Computed values

With r2SCAN meta-GGA, we obtain for the (011) surface of YRhIr in Imma (ending in Rh over Y and, on the other side, ending in Y over RhIr2) an average surface energy of 2.01 J m-2 and a tensile surface stress averaged over both faces and all in-plane directions of 3.3 N/m.
Calculations on the (130) face of Sc3IrZn2 in Cmmm (terminated by 3 Sc over IrZn2 and, on the other side, terminated by IrZn2 over 3 Sc) with r2SCAN meta-GGA yield an average surface energy of 1.81 J m-2 and a tensile surface stress averaged over both faces and all in-plane directions of 1.1 N/m.
Calculations on the (10-11) face of Ta4AlC3 MAX phase (terminated by TaAl over C and, on the other side, terminated by Ta over TaC) with r2SCAN meta-GGA yield an average surface energy of 3.11 J m-2 and a tensile surface stress averaged over both faces and all in-plane directions of 1.8 N/m.
With r2SCAN meta-GGA, we obtain for the (100) face of cubic antiperovskite PdCu3N (terminated by PdCu over Cu2N and, on the other side, terminated by Cu2N over PdCu) an average surface energy of 1.43 J m-2 and a tensile surface stress averaged over both faces and all in-plane directions of 3.0 N/m.
With r2SCAN meta-GGA, we obtain for the (001) face of Mg7Zr in I4/mmm (terminated by Mg over Mg and, on the other side, terminated by 2 Mg over MgZr) an average surface energy of 0.77 J m-2 and a tensile surface stress averaged over both faces and all in-plane directions of 0.2 N/m.
Calculations on the (111) face of CsCl-type TiCo (terminated by Ti over Co and, on the other side, terminated by Co over Ti) with r2SCAN meta-GGA yield an average surface energy of 2.71 J m-2 and a tensile surface stress averaged over both faces and all in-plane directions of 2.1 N/m.
Calculations on the (10-11) face of EuCdSn in P63mc (terminated by Cd over Sn and, on the other side, terminated by Eu over Cd) with r2SCAN meta-GGA yield an average surface energy of 0.86 J m-2 and a tensile surface stress averaged over both faces and all in-plane directions of 0.7 N/m.
With r2SCAN+rVV10, we obtain for the (0001) face of CdIn4Sb4Se in R3m (terminated by Cd over Se and, on the other side, terminated by Sb over In, Sb, In, Sb, In and Sb) an average surface energy of 0.90 J m-2 and a tensile surface stress averaged over both faces and all in-plane directions of -0.6 N/m.